Simulation summary

We ran r²SCAN on Cs2LiCdF6 (Fm-3m) and found that its formation enthalpy is -2.56 eV/atom.
When monoclinic MgZn3S3Te (Pm) is calculated with r²SCAN, the formation enthalpy is -1.02 eV/atom.
When orthorhombic BeZn2SSe2 (Imm2) is calculated with MACE-MPA-0 (machine-learned potential), the formation enthalpy is -0.77 eV/atom.
We ran r2SCAN-L on cubic BaIr2 (P4332) (remark: doubtful: it includes the strain energy of another functional's geometry) and found that its formation enthalpy is -0.39 eV/atom.
We ran HSE on monoclinic Ba2SrMg3O6 (C2) and found that its formation enthalpy is -2.64 eV/atom.
We ran r2SCAN+D3(BJ) on CsTiO6I (P312) and found that its formation enthalpy is -1.72 eV/atom.
When trigonal Ni2Al2Se5 (P-3m1) is calculated with LDA (remark: not the ground state; doubtful: it includes the strain energy of another functional's geometry), the formation enthalpy is -0.52 eV/atom.
We ran r2SCAN+SOC on tetragonal ScTe (P4/nmm) (remark: doubtful: it includes the strain energy of another functional's geometry) and found that its formation enthalpy is -1.29 eV/atom.
We ran PET-OMat-S (machine-learned potential) on tetragonal Ti8Mn2CoRh5 (I4/mmm) and found that its formation enthalpy is -0.63 eV/atom.
When Mn2FePtPd8 (Cm) is calculated with HSE (remark: doubtful: it includes the strain energy of another functional's geometry), the formation enthalpy is -0.48 eV/atom.
We ran r²SCAN on TiPt8 (I4/mmm) and found that its formation enthalpy is -0.49 eV/atom.
We ran r²SCAN on tetragonal FeAuZn (P4/nmm) and found that its formation enthalpy is -0.06 eV/atom.